Computed values

| Formula | Symmetry | Method | Volume [Å³/atom] |
|---|---|---|---|
| rhombohedral PdPt₂Ge₄ | R3̄m | PET-MAD-S 1.6 (machine-learned potential) | 17.6 |
| Ba3Ta2CrO9 | P-3m1 | r2SCAN | 13.3 |